DFT results

rev-vdW-DF2//r2SCAN+rVV10 run on OH-terminated α-cristobalite SiO2(101), 4.9 single SiOH/nm², reaction O-H* + Sn(NMe2)4 → O-Sn(NMe2)3* + HNMe2 (first ligand exchange), cell cross-section 1.63 nm² parallel to the surface (remark: not checked against measurements) finished: adsorption energy before reaction (negative if bound) = -1.33 eV, net reaction energy including product desorption, from separated reactants to separated products = -1.38 eV, energy of the adsorbed products relative to the separated reactants, before desorption = -1.90 eV, desorption energy of the gaseous product = 0.52 eV
HSE06-D3(BJ)//r2SCAN+rVV10 with a ωB97M-V cluster correction run on β-Si3N4(0001) with 6.0 NH2 and 6.0 NH per nm², reaction N-H* + SiH3(NMe2) → N-SiH3* + HNMe2 (first ligand exchange), 1.50 nm² cell (remark: not checked against measurements) finished: reactant adsorption energy (negative if bound) = -0.42 eV, reaction energy after byproduct desorption, relative to the separated reactants = -0.41 eV, reaction energy ΔEr before product desorption, referenced to the separated reactants = -0.69 eV, desorption energy of the gas-phase product = 0.28 eV
ωB97M-V//r2SCAN+rVV10 run on Si(111) with one H on each top Si atom, etch step (*Si)SiH2F + HCl(g) → *SiH + SiH2ClF(g) (HCl breaking the last Si-Si back bond), simulation cell with a 1.15 nm² cross-section parallel to the surface (remark: not checked against measurements) finished: adsorption energy before reaction (negative if bound) = -0.22 eV, reaction energy ΔE = E(separated products) − E(separated reactants) = -0.84 eV, ΔE from separated reactants to adsorbed products, prior to desorption = -1.05 eV, product desorption energy = 0.21 eV
RPBE//r2SCAN+rVV10 run on otherwise H-covered 4H-SiC(000-1) with bilayer steps, reaction C2H4(g) → C2H4* (addition to dangling bonds; one C atom bonds to each site) at an atom of a step's edge and a top atom bonded to it (bare Si and bare C), 2.62 nm² cell (remark: not checked against measurements) finished: adsorption energy before reaction (negative if bound) = 0.18 eV, E(product) − E(separated reactants) = -1.58 eV
ωB97M-V//r2SCAN+rVV10 run on hydrogen-covered AlN(000-1), reaction Ga(CH3)3(g) + H* → Ga(CH3)2* + CH4(g) (exchange with a surface group; the molecule's C atom bonds to the surface group's H atom, and the rest of the molecule stays on the surface) at a surface N atom, θ_H = 0.75 ML, cell area 1.00 nm² (remark: not checked against measurements) finished: adsorption energy before reaction (negative if bound) = -1.77 eV, net reaction energy including product desorption, from separated reactants to separated products = -1.03 eV, energy of the adsorbed products relative to the separated reactants, before desorption = -0.95 eV
rev-vdW-DF2//r2SCAN+rVV10 run on bare amorphous HfO2, ligand transfer O* + COF2 → O-COF* + F*, which hands F to a top Hf atom (originally bonded to 5 O), 1.19 nm² cell (remark: not checked against measurements; one patch of a glass that a learned potential made) finished: adsorption energy before reaction (negative if bound) = -1.84 eV, energy of the product relative to the separated reactants = -2.90 eV, reaction energy from the separated reactants to the product, at the best site found = -3.07 eV
rev-vdW-DF2//r2SCAN+rVV10 run on chlorinated α-Al2O3(0001) (terminal Cl: 5.1 nm⁻², bridging OH: 5.1 nm⁻²), etch step *AlCl + HCl(g) → *AlCl-Cl + H (on 1 Cl) (HCl splitting its H-Cl bond), computational cell spanning 1.37 nm² in the surface plane (remark: not checked against measurements) finished: reactant adsorption energy (negative if bound) = -0.16 eV, energy of the same dissociation (from the separated reactants to its lowest product found, which may be bonded otherwise than in the equation) = -0.16 eV
RPBE//r2SCAN+rVV10 run on hydroxylated anatase TiO2(001) with 4.7 terminal OH/nm², reaction O-H* + Ti(OiPr)4 → O-Ti(OiPr)3* + iPrOH (first ligand exchange), cell cross-section 1.28 nm² parallel to the surface (remark: not checked against measurements) finished: adsorption energy before reaction (negative if bound) = 0.20 eV, net reaction energy including product desorption, from separated reactants to separated products = 0.31 eV, reaction energy at the most stable site found, from separated reactants to separated products = 0.15 eV, energy of the adsorbed products relative to the separated reactants, before desorption = 0.53 eV, desorption energy of the gaseous product = -0.22 eV
ωB97M-V//r2SCAN+rVV10 run on amorphous InGaZnO4 with 6.9 OH per nm², reaction O-WF5* + H2O → O-WF4(OH)* + HF (co-reactant's ligand exchange; following O-H* + WF6 → O-WF5* + HF; the grafted W is bonded to one O and one OH of the surface), 1.16 nm² cell (remark: not checked against measurements; one patch of a glass that a learned potential made) finished: adsorption energy before reaction (negative if bound) = -0.93 eV, net reaction energy including product desorption, from separated reactants to separated products = -0.03 eV, energy of the adsorbed products relative to the separated reactants, before desorption = -0.47 eV, desorption energy of the gaseous product = 0.45 eV
r2SCAN+rVV10 run on clean Si0.25Ge0.75(001)-(2×1) surface, reaction SiH2Cl2(g) → SiHCl2* + H* (dissociative adsorption) at the two atoms of one dimer (bare Si and bare Si), cell cross-section 2.51 nm² parallel to the surface (remark: not checked against measurements; one random arrangement of the alloy) finished: adsorption energy before reaction (negative if bound) = -0.40 eV, E(product) − E(separated reactants) = -2.35 eV
RPBE//r2SCAN+rVV10 run on Si0.5Ge0.5(100), with OH on each dimer's Si and H on its Ge, on alternate sides of the row, etch step (*Ge)(*GeH)(*Si)Si(OH) + H2O(g) → (*Ge)(*GeH)Si(OH)2 + *SiH (H2O breaking the Si-Si back bond), at the Si that starts bonded to O at 1.66, Si at 2.36, Ge at 2.40 and Ge at 2.47 Å, whose 2.36 Å bond breaks, 1.22 nm² cell (remark: not checked against measurements; one random arrangement of the alloy) finished: reactant adsorption energy (negative if bound) = -0.26 eV, energy change on forming the product from the separated reactants = -0.05 eV
rev-vdW-DF2//r2SCAN+rVV10 run on Cl-covered Ge(111), reaction Si2H6(g) + Cl* → SiH3* + SiH3Cl(g) (exchange with a surface group; the two bonds swap partners) at a surface Ge atom, 1.25 nm² cell (remark: not checked against measurements) finished: adsorption energy before reaction (negative if bound) = -0.18 eV, net reaction energy including product desorption, from separated reactants to separated products = -0.74 eV
rev-vdW-DF2//r2SCAN+rVV10 run on YF3 surface with (010) orientation, ligand transfer F* + Al(CH3)3 → CH3* + AlF(CH3)2, which hands CH3 to a top Y atom (originally bonded to 8 F), simulation cell with a 1.66 nm² cross-section parallel to the surface (remark: not checked against measurements) finished: adsorption energy before reaction (negative if bound) = -0.93 eV, reaction energy ΔE = E(separated products) − E(separated reactants) = 0.77 eV, ΔE from separated reactants to adsorbed products, prior to desorption = -0.80 eV, product desorption energy = 1.57 eV
r2SCAN+rVV10 run on fluorinated m-ZrO2(-111) with 18.0 F/nm², ligand transfer F* + GaCl3 → Cl* + GaFCl2, which hands Cl to a top Zr atom (originally bonded to 5 F and 3 O), simulation cell with a 1.33 nm² cross-section parallel to the surface (remark: not checked against measurements; the starting site has a lower form; the surface is metastable, as it has a lower form) finished: adsorption energy before reaction (negative if bound) = -0.99 eV
ωB97M-V//r2SCAN+rVV10 run on HfF4(100) with a single extra HfF4 formula unit, ligand transfer F* + HCl → Cl* + HF, which hands Cl to the added Hf atom (originally bonded to 6 F), simulation cell with a 1.52 nm² cross-section parallel to the surface (remark: not checked against measurements) finished: adsorption energy before reaction (negative if bound) = -0.50 eV, reaction energy ΔE = E(separated products) − E(separated reactants) = 0.24 eV, ΔE from separated reactants to adsorbed products, prior to desorption = -0.25 eV, product desorption energy = 0.50 eV
RPBE//r2SCAN+rVV10 run on clean molybdenum (110) surface, reaction SiCl4 → SiCl3* + Cl* (dissociative adsorption), cell cross-section 1.12 nm² parallel to the surface (remark: not checked against measurements) finished: adsorption energy before reaction (negative if bound) = 0.54 eV, reaction energy at the most stable site found, from separated reactants to product = -2.01 eV